Simulation summary

Crystal	Space group	Case	Method	Remark	Result
α-Al2O3	R-3c	F on O's site next to Zr on Al's site, charge +1, spin 1/2, about C1 symmetry, nucleus: O with 3 Al at 1.84 to 1.95 Å and 1 Zr at 2.08 Å, 2.08 Å from the atom with the most spin	PBEsol on HSE06 geometries	-	isotropic hyperfine interaction with the oxygen-17 nucleus 0.65 MHz; A_dip(¹⁷O) (A∥ = A_iso + 2A_dip) -4.51 MHz; nuclear quadrupole coupling constant of ¹⁷O -2.33 MHz; N↑ − N↓ in the atom's Voronoi cell 0.050 electrons
HfZrO4 (HZO)	Pc	point defect Ag_Hf, polar orthorhombic phase, Hf and Zr in alternate (001) planes, charge -2, spin 1/2, about C1 symmetry, nucleus: O with 1 Hf at 2.01 Å, 1 Zr at 2.10 Å and 1 Ag at 2.16 Å, 2.16 Å from the atom with the most spin	r2SCAN on HSE06 geometries	in a test radical the isotropic part was over 25% off the all-electron value	isotropic hyperfine interaction with the oxygen-17 nucleus -57.5 MHz; A_dip(¹⁷O) (A∥ = A_iso + 2A_dip) -21.3 MHz
MgO (magnesia)	-	(B_Mg–B_Mg) defect complex, charge +1, spin 1/2, about C2 symmetry, nucleus: O with 1 B at 1.43 Å and 4 Mg at 2.01 to 2.41 Å, 1.43 Å from the atom with the most spin, mean of 2 alike	HSE06	this charge is never the stable one	isotropic hyperfine interaction with the oxygen-17 nucleus -22.9 MHz; A_dip(¹⁷O) (A∥ = A_iso + 2A_dip) -11.7 MHz; nuclear quadrupole coupling constant of ¹⁷O -4.69 MHz; EFG asymmetry (Vxx − Vyy)/Vzz 0.51; N↑ − N↓ in the atom's Voronoi cell 0.065 electrons; net s-electron spin within the atom's projector augmented-wave sphere 0.003 electrons
monoclinic ZrO2	P21/c	N on O's site next to Si on Zr's site, charge 0, spin 1/2, on the O site with 4 Zr at a mean 2.21 Å, about C1 symmetry, nucleus: O with 1 Si at 1.65 Å and 2 Zr at 2.09 to 2.19 Å, 2.66 Å from the atom with the most spin	PBEsol on HSE06 geometries	this charge is never the stable one	isotropic hyperfine interaction with the oxygen-17 nucleus -4.92 MHz; A_dip(¹⁷O) (A∥ = A_iso + 2A_dip) -4.02 MHz; nuclear quadrupole coupling constant of ¹⁷O -2.18 MHz; N↑ − N↓ in the atom's Voronoi cell 0.024 electrons
quartz (silicon dioxide)	P3_221	point defect Ir_i, charge +2, spin 1/2, about C1 symmetry, nucleus: O with 2 Si at 1.61 to 1.62 Å, 3.5 Å from the atom with the most spin	DD-PBE0 on HSE06 geometries	-	isotropic hyperfine interaction with the oxygen-17 nucleus -1.50 MHz; A_dip(¹⁷O) (A∥ = A_iso + 2A_dip) -0.92 MHz; nuclear quadrupole coupling constant of ¹⁷O -5.45 MHz; N↑ − N↓ in the atom's Voronoi cell 0.008 electrons
monoclinic HfO2	P21/c	Pd on Hf's site, charge +1, spin 1/2, about C1 symmetry, nucleus: O with 1 Pd at 2.01 Å and 2 Hf at 2.32 to 2.33 Å, with the most spin	r2SCAN on HSE06 geometries	in a test radical the isotropic part was over 25% off the all-electron value	isotropic hyperfine interaction with the oxygen-17 nucleus -94.1 MHz; A_dip(¹⁷O) (A∥ = A_iso + 2A_dip) -109 MHz
monoclinic gallium(III) oxide	-	point defect K_Ga, charge +2, spin 2, on the Ga site with 4 O at a mean 1.84 Å, about C1 symmetry, nucleus: O with 2 Ga at 1.87 to 1.96 Å and 1 K at 2.36 Å, 3.69 Å from the atom with the most spin	DD-PBE0 on HSE06 geometries	a lower, rearranged state exists; the ground state is unsure	isotropic hyperfine interaction with the oxygen-17 nucleus -15.3 MHz; A_dip(¹⁷O) (A∥ = A_iso + 2A_dip) -31.3 MHz; nuclear quadrupole coupling constant of ¹⁷O -13.2 MHz; N↑ − N↓ in the atom's Voronoi cell 0.824 electrons
cubic Y2O3	Ia-3	Fe on Y's site, charge +1, spin 2, on the Y site with 6 O at a mean 2.28 Å, about Ci symmetry, nucleus: O with 1 Fe at 2.24 Å and 3 Y at 2.24 to 2.29 Å, 2.24 Å from the atom with the most spin, mean of 2 alike	PBEsol on HSE06 geometries	-	isotropic hyperfine interaction with the oxygen-17 nucleus -11.4 MHz; A_dip(¹⁷O) (A∥ = A_iso + 2A_dip) -4.08 MHz; nuclear quadrupole coupling constant of ¹⁷O -2.60 MHz; N↑ − N↓ in the atom's Voronoi cell 0.133 electrons
rutile TiO2	P42/mnm	Ni on Ti's site, charge +1, spin 1/2, about C1 symmetry, nucleus: O with 1 Ni at 1.85 Å and 2 Ti at 1.93 to 2.00 Å, 3.71 Å from the atom with the most spin	HSE06	this charge is never the stable one; the ground state is unsure	isotropic hyperfine interaction with the oxygen-17 nucleus 5.05 MHz; A_dip(¹⁷O) (A∥ = A_iso + 2A_dip) 3.08 MHz; nuclear quadrupole coupling constant of ¹⁷O -7.46 MHz; EFG asymmetry (Vxx − Vyy)/Vzz 0.47; N↑ − N↓ in the atom's Voronoi cell -0.013 electrons; net s-electron spin within the atom's projector augmented-wave sphere -0.001 electrons
zircon-type hafnium orthosilicate	-	(N_O–B_Si) defect complex, charge -1, spin 1/2, about Cs symmetry, nucleus: O with 1 B at 1.50 Å and 2 Hf at 2.10 to 2.18 Å, 2.56 Å from the atom with the most spin, mean of 2 alike	PBEsol on HSE06 geometries	-	isotropic hyperfine interaction with the oxygen-17 nucleus -6.49 MHz; A_dip(¹⁷O) (A∥ = A_iso + 2A_dip) -4.69 MHz; nuclear quadrupole coupling constant of ¹⁷O -3.62 MHz; N↑ − N↓ in the atom's Voronoi cell 0.028 electrons